Crystal, Space group, Case, Theory, Remark, Result
the reaction MoO2(acac)2* → MoO2(CH3C(O)CC(CH3)O)(acac)* + H* on Mo(110) precovered with 14.3 Zn per nm², -, "1.75 nm² cell, acac: acetylacetonate", r²SCAN+rVV10//rev-vdW-DF2, the same calculation in rev-vdW-DF2 missed its lab check on clean surfaces' barriers, activation energy (Ea) relative to the adsorbed reactant state 2.15 eV; ETS − E(gas-phase reactant) -0.22 eV
nitrided SiO2 on Si(001), -, "regular Si-Si bond with added N (charge 0; spin moment 1 μB; 1.2 Å into the Si from the interface; nearest its centre are N at 0.1 Å, Si at 1.6 Å and Si at 1.6 Å) in a stack", PBEsol on HSE06 geometries, atoms' shifts narrowly missed their lab check; one small model of the interface, initial-state contribution to the defect-induced Si 2p binding-energy shift of an atom 3.2 Å from the defect's center 0.01 eV; initial-state contribution to the defect-induced Si 2p binding-energy shift of an atom 3.3 Å from the defect's center 0.04 eV; defect-induced Si 2p XPS binding energy shift in the initial-state approximation for the one atom of the lower-valued of 2 types located 3.4 Å from the center of the defect -0.10 eV; initial-state Si 2p core-level shift (CLS) in binding energy due to the defect for a single atom at 3.4 Å from its centre (higher in value of 2 inequivalent sites there) 0.04 eV; initial-state contribution to the defect-induced Si 2p binding-energy shift of an atom 3.8 Å from the defect's center -0.01 eV; initial-state contribution to the defect-induced N 1s binding-energy shift of an atom 4.0 Å from the defect's center -0.04 eV
H-decorated P_Si near the (001) Si–HfSiO4 interface, -, "3.2 Å below the upper HfSiO4/Si(001) interface (interface 1), in the Si", HSE06, one site in one model; one charge is only metastable; its depth differs with its charge; this method missed its lab check, "ε(+2/+1) − E_VBM, Si 1.14 eV"
the reaction Ru(dmpd)2* + O* → Ru(CH3C(CH2)CHC(CH2)CH2)(dmpd)* + OH* on Ru(10-15) precovered with 5.9 O per nm², -, "1.69 nm² cell, dmpd: 2,4-dimethylpentadienyl", optB88-vdW//rev-vdW-DF2, "the same calculation in rev-vdW-DF2 missed its lab check on clean surfaces' barriers; the layer rearranges into a higher form than its reference, and a lower one may exist; the search may have missed a lower arrangement of the layer; it binds differently on the clean surface; the clean surface's cell may differ in width", ΔETS relative to the clean surface (gas-phase reference for both) 1.66 eV
TaSi2, P6222, Re on Ta's site, r2SCAN, not checked against measurements, solution energy of Re relative to bulk Re and bulk Ta 0.82 eV
B-O cleavage by aqueous HF2⁻ etchant in a B(OH)2-OSi(OH)3 cluster model of BSG (borosilicate glass), -, "1 explicit waters beyond the reactants, c(etchant) = 1 mol/L, associative", LC-ωPBE-D3(BJ)/SMD//B3LYP-D4, this method missed its lab check; the change with temperature is unreliable; with so few waters the barrier may be far off, "log₁₀(k_TST/s⁻¹) per bond (80 °C, [etchant] = 1 M) 3.3"
AlN, -, "Ti on the Al site (Ti_{Al}), charge 0, spin 1/2, about Cs symmetry, nucleus: N with 3 Al at 1.87 to 1.88 Å and 1 Ti at 2.06 Å, 2.06 Å from the atom with the most spin", PBEsol on HSE06 geometries, -, ¹⁴N isotropic hyperfine coupling constant -3.47 MHz; dipolar hyperfine coupling T of ¹⁴N (A∥ = A_iso + 2T) 1.20 MHz; CQ(¹⁴N) 0.35 MHz; Voronoi atomic spin population ρ 0.033 electrons
"breaking of the Ge-O bond in a cluster model of GeO2, Ge(OH)3-OGe(OH)3, on reaction with HF2⁻ in the aqueous phase", -, "microsolvated by 4 extra waters, 1 mol/L etchant, associative route", PBE0-D3(BJ)/SMD//B3LYP-D4, this method missed its lab check, "ΔGRC relative to isolated reactants (T = 25 °C) -4.0 kJ mol⁻¹; relative Gibbs energy of TS1 (Ge-F formation, 25 °C, separated reactants taken as zero) 19.7 kJ mol⁻¹; Gibbs free energy at 25 °C of adduct intermediate Int1 referenced to the infinitely separated reactants 1.0 kJ mol⁻¹; Gibbs free energy of the second intermediate (adduct) relative to the separated reactants at 25 °C 5.5 kJ mol⁻¹; free energy at 25 °C of the third activated complex (cleavage of the Ge-O bond) with the separated reactants taken as zero 16.6 kJ mol⁻¹; ΔGPC relative to isolated reactants (T = 25 °C) -19.9 kJ mol⁻¹"
H/Ge(110) at a coverage of one H on every top-layer Ge atom, -, "etch step (*Ge)(*GeH)Ge(OH)2 + H2O(g) + H2O(g) → (*Ge)Ge(OH)3 + *GeH2 + H2O(g) (H2O breaking the Ge-Ge chain bond, with a second H2O as the proton's relay; once the site has reacted with 1 H2O), 1.36 nm² slab model", HSE06-D3(BJ)//r²SCAN+rVV10 with a ωB97M-V cluster correction, r2SCAN+rVV10 missed its lab check on barriers; a higher saddle may lie on the way; the saddle covers only a later part of the step, activation energy from the adsorbed state 2.10 eV; E(TS) − E(separated reactants) 1.17 eV
NaCl-type CaO with 8 Be substituted for Ca per 16 formula units, -, "one special quasirandom structure, stress-free geometry, space group P1, pseudocubic a ≤ b ≤ c, mechanically clamped single domain at 0 K", r²SCAN+rVV10 with PBEsol's Born charges and ε∞, this method missed its lab check; the rock-salt cell is probably only metastable; the rock-salt cell is partly reconstructed, directionally averaged static relative permittivity εr 10.1; static relative permittivity along the a axis 8.75; static dielectric constant along b 10.1; static permittivity parallel to the c axis 11.4
rutile SnO2, "P4_2/mnm, no. 136", "Bi on the Sn site (Bi_{Sn}), net magnetization 0 μB (q = +1), 1 μB (q = 0)", r2SCAN, -, configuration coordinate displacement ΔQ for the +1/0 transition 1.26 amu^½ Å; peak atomic displacement for the +1/0 charge-state pair 0.09 angstrom
reaction Al(C2H5)(dmap)* → Al(C2H5)* + dmap* on Al/Cu-terminated θ-CuAl2(101), -, dmap: 1-dimethylamino-2-propoxide, RPBE//rev-vdW-DF2, this method puts whole depositions too far uphill, reaction energy at infinite separation of the adsorbed species 0.47 eV
N dangling bond (backed by three Si) with S in place of the N near the interface of Si3N4 on Si(111), -, 5.1 Å into the a-Si3N4 from interface 1, HSE06, one site in one model, "net magnetic moment (spin only) in charge state 0 0.00 Bohr magnetons; nearest-neighbor distance of the S atom, to Si, charge state 0 2.142 angstrom; q_IAO(S), charge state 0 -0.26 e"
Ni(dmap)2 adsorbed on Al-terminated Ni2Al3(10-11), -, dmap: 1-dimethylamino-2-propoxide, rev-vdW-DF2, -, "shortest Ni-Al distance (adsorbate Ni, surface Al) 2.34 angstrom; shortest O-Al distance (adsorbate O, surface Al) 1.82 angstrom; shortest N-Al distance (adsorbate N, surface Al) 2.29 angstrom; longest C-C bond length in the adsorbate 1.54 angstrom; d_max(C-O) within the adsorbate 1.43 angstrom; internal Ni-N bond length of the adsorbate 2.12 angstrom"
β-Si3N4(0001) with NH2 at 6.0 × 10¹⁴ cm⁻² and NH at 6.0 × 10¹⁴ cm⁻², -, "reaction N-H* + [Cu(iPr-amd)]2 → N-Cu2(iPr-amd)* + HiPr-amd (first ligand exchange; iPr-amd = N,N'-diisopropylacetamidinato), lateral cell size 1.50 nm²", RPBE//r²SCAN+rVV10, not checked against measurements, "reactant adsorption energy (negative if bound) 0.79 eV; reaction energy after byproduct desorption, relative to the separated reactants 1.01 eV; ΔE from infinitely separated reactants to infinitely separated products for the best of the sites tested 0.66 eV; reaction energy from isolated reactants to adsorbed products (before desorption) 1.72 eV; desorption energy of the gas-phase product -0.71 eV"
bare TiN (100) substrate, -, "surface Ti atom (bonded to 5 N, and to Si of the adsorbate; level with the adsorbate-free surface's top heavy atom) beside the adsorbed product of the step SiH(NMe2)3 → SiH(NMe2)2* + NMe2*, adsorbate coverage of 0.86 per nm²", RPBE ΔSCF on r²SCAN+rVV10 geometries, "its lab check passed, but had no case like this; the program warned about the relaxation's electronic state; its calibration, in a metal, may not carry over; the product may have lower forms", Ti 2p3/2 core-level binding energy relative to EF (calibrated against one experimental peak) 454.74 eV
Er-doped polar orthorhombic Hf0.5Zr0.5O2 (Pca2₁) with Er on 6.25% of cation sites and charge-compensating vacancies on 1.56% of O sites, -, "film orientation (001), biaxial strain 0%, one Hf15Zr15Er2O63 SQS, switching path: uniform, polar ↔ spacer layer swap", LDA, not checked against measurements, barrier height for polarization switching 46.2 meV per formula unit; energy difference between the reversed and initial states at fixed dopant positions 17.5 meV per formula unit; spontaneous polarization Ps (half the switched charge along c) 51.4 μC/cm²
In2O3 glass, -, "reaction In-O + H2S → In-SH + H-O of one molecule with one In-O bond, 3-bond average, typical sites", r²SCAN on r²SCAN+rVV10 geometries, the same calculation in r2SCAN+rVV10 missed its lab check on reaction energies; a learned potential made the glass; the search is unsure in glasses with a metal; many such bonds gave no path; at some sites the attacked bond doesn't fully break; at some sites it includes a lasting rearrangement of the glass, E(product) − E(empty glass) − E(free molecule) 2.70 eV
"4H-SiC(0001) fully terminated by H on the top-layer Si atoms, one per atom", -, "reaction Si-H* + InMe3 → Si-InMe2* + CH4 (ligand exchange on a hydrogen-ended surface), lateral cell size 0.98 nm²", transition-state theory on RPBE//r²SCAN+rVV10, not checked against measurements; on the hexagonally stacked one of this polytype's two terraces, log10 of the reaction rate per free site (s⁻¹) from the gas phase at 1 Torr and 100 °C -30.2; log10 of the reaction rate per free site (s⁻¹) from the gas phase at 1 Torr and 200 °C -23.9; log10 of the reaction rate per free site (s⁻¹) from the gas phase at 1 Torr and 300 °C -19.7; log10 of the reaction rate per free site (s⁻¹) from the gas phase at 1 Torr and 400 °C -16.7
gaseous GaCl3(OMe2), -, name: trichloro(dimethyl ether)gallium, G0W0@ωB97X-D3(BJ)//ωB97X-D3(BJ), not checked against measurements, "binding energy of occupied level 8, counted from the highest, with levels of like energy grouped 15.1 eV; binding energy of occupied level 9, counted from the highest, with levels of like energy grouped 15.5 eV; binding energy of occupied level 10, counted from the highest, with levels of like energy grouped 15.7 eV; binding energy of occupied level 11, counted from the highest, with levels of like energy grouped 17.9 eV; binding energy of occupied level 12, counted from the highest, with levels of like energy grouped 18.0 eV; binding energy of occupied level 13, counted from the highest, with levels of like energy grouped 18.5 eV"
Si-Si bond-breaking attack of OH⁻(aq) on the Si(OH)3-SiH2SiH3 cluster model of silicon, -, "microsolvated by 3 extra waters, 1 mol/L etchant, associative route", PBE0-D3(BJ)/SMD//B3LYP-D4, this method missed its lab check, ΔGPC relative to isolated reactants (T = 25 °C) -96.6 kJ mol⁻¹
bare α-Al2O3 (0001) substrate, -, "surface Al atom (bonded to 3 O, and to N of the adsorbate; 0.4 Å above the adsorbate-free surface's top heavy atom) beside intact adsorbed SiH2(NMe2)2, adsorbate coverage of 0.73 per nm²", PBEsol ΔSCF on r²SCAN+rVV10 geometries, "its lab check passed, but had no case like this; partly dissociated, with a bond stretched by over 18%; its calibration, in a metal, may not carry over; a bond of the surface opens", BE(Al 2p3/2) relative to E_vac of the surface prior to adsorption (single-line experimental calibration) 78.26 eV
a-InGaZnO (In:Ga:Zn = 1:4:1), -, "Zn atom (bonded to 4 O; 3.74 Å from the defect) at an O vacancy (charge +2; the missing O was bonded to 1 In and 3 Ga; nearest metals Ga at 2.1 Å, Ga at 2.2 Å, Ga at 2.3 Å, In at 2.5 Å and Ga at 3.1 Å)", HSE06 on r²SCAN geometries, such values missed their lab check; a learned potential made the glass; includes a lasting rearrangement of the glass, ⁶⁷Zn quadrupolar coupling constant C_Q 21.7 MHz
Ga2O3 in the amorphous phase, -, "O atom (bonded to 3 Ga; 2.55 Å from the defect) at interstitial H (charge -1; as H on metal; nearest metals Ga at 1.6 Å, Ga at 1.9 Å, Ga at 2.9 Å, Ga at 3.0 Å and Ga at 3.4 Å)", LAK on r²SCAN geometries, such values missed their lab check; a learned potential made the glass; usually not the lowest form at this charge; includes a lasting rearrangement of the glass, ¹⁷O quadrupole coupling constant (C_Q) 5.41 MHz
a-HfO2 (6.7 OH/nm²), -, "band of the bend of OH bonded to Hf (one mode per cell) at the reacting site before the step O-H* + HfCl4 → O-HfCl3* + HCl, A_cell = 1.2 nm²", rev-vdW-DF2, "such values missed their lab check in r2SCAN+rVV10; one small patch, and a learned potential made the glass", harmonic frequency ω 818 cm-1
amorphous Ga-Zn oxide (Ga:Zn = 1:1), -, "O atom (bonded to 1 Ga and 2 Zn; 3.85 Å from the defect) at an O vacancy holding two H (charge +2; as one H on metal and a hydroxyl; the missing O was bonded to 2 Ga and 1 Zn; nearest metals Zn at 1.7 Å, Ga at 1.8 Å, Ga at 3.0 Å, Ga at 3.1 Å and Ga at 3.6 Å)", r2SCAN, such values missed their lab check; a learned potential made the glass; includes a lasting rearrangement of the glass, ¹⁷O quadrupole coupling constant (C_Q) 4.83 MHz; electric field gradient asymmetry parameter 0.56
amorphous In-Ga-Zn oxide (In:Ga:Zn = 5:1:6), -, "H atom (neighbours In at 1.78 Å (which has 4 O); nearest O at 2.45 and 2.47 Å) at an O vacancy with one H 2.7 Å away (charge 0; as H on metal; the missing O was bonded to 2 In and 2 Zn; the metals nearest to the vacant site are In at 2.0 Å, Zn at 2.0 Å, In at 2.2 Å, Zn at 2.7 Å and Ga at 3.6 Å)", r2SCAN, a learned potential made the glass; this form is never the stable one in HSE06, s-like net spin within the atom's PAW radius 0.018 electrons
non-crystalline In-Ga oxide of metal composition In:Ga = 2:1, -, "O atom (bonded to 2 In and 2 Ga at 1.93 to 2.22 Å), defect-free, melt-quenched sample 3", r2SCAN, such values missed their lab check; a learned potential made the glass, ¹⁷O quadrupole coupling constant (C_Q) -2.31 MHz; electric field gradient asymmetry parameter 0.46
an O vacancy near the interface of SiO2 on Si0.5Ge0.5(001) strained to Si, -, "5.7 Å into the amorphous SiO2 from interface 1, total charge 0, reaction: Si-Si + a free H atom → Si• + H-Si, or a bridge of H", r²SCAN+rVV10, one path at one site in one model; not checked against measurements, backward barrier 1.66 eV
gas-phase dissociative ionization e⁻ + SbH2(NEt2) → SbH(NEt2) + H⁺ + 2 e⁻, -, -, PBE0-D3(BJ)//ωB97X-D3(BJ), not checked against measurements, 0 K thermochemical limit for the reaction 16.15 eV
α-cristobalite SiO2(101) with 2.4 OSiMe3 and 2.4 OH per nm², -, "F atom (in a molecule with no bond to the surface; bonded to Cl; accepting an H bond from O; one of 2 alike) of intact adsorbed ClF3, coverage 0.61 per nm²", r²SCAN+rVV10, "one of several forms of this termination; at best metastable, as a reacted form is lower", bonded F–Cl distance 1.78 angstrom; H···A contact length of the accepted hydrogen bond (D = O) 1.78 angstrom; z − z(top heavy atom of the adsorbate-free surface) -1.9 angstrom
Re, "P6_3/mmc, no. 194", -, PBEsol on rescaled r²SCAN geometries, not checked against measurements, "area-normalised bulk conductance in the ballistic limit ([1-100] direction, 300 K) 1.16 ×10¹⁵ S/m²"